DFT results

We ran r2SCAN+rVV10 on BaAgTe2 (P4/nmm) and found that its n(Te 5p) per atom summed over filled states is 4.9 and its occupied Te 5p band centre relative to EF is -3.39 eV.
We ran r2SCAN on Ca2Ru2CAs2 (C2/m) and found that its Vzz(Ca) is 1.12 ×10²¹ V/m², its quadrupole asymmetry parameter for calcium is 0.95, its Ca quadrupolar coupling constant CQ (absolute value) is 1.11 MHz, its Ca NQR frequency ν_NQR (highest line) is 0.214 MHz, its Vzz(Ru) is 3.05 ×10²¹ V/m² and its quadrupole asymmetry parameter for ruthenium is 0.78.
When LiAcVN3 (Cmcm) is calculated with r2SCAN, the average volume of lithium atoms by Bader partitioning is 2.8 Å^3, the average volume of actinium atoms by Bader partitioning is 21.6 Å^3, the average volume of vanadium atoms by Bader partitioning is 7.0 Å^3 and the average volume of nitrogen atoms by Bader partitioning is 14.2 Å^3.
We ran r2SCAN on Zr3Rh2Au (P4/mmm) and found that its unscreened Drude ħω_p is 5.15 eV, its lowest bare plasma energy over all polarisations is 2.86 eV, its position of the lowest plasmon resonance is 12.20 eV, its −Re(ε)/Im(ε) at a wavelength of 633 nm is 0.81, its fraction of incident sunlight absorbed by an opaque specimen is 36 % and its fraction of daylight transmitted by a 10-nm-thick film is 47 %.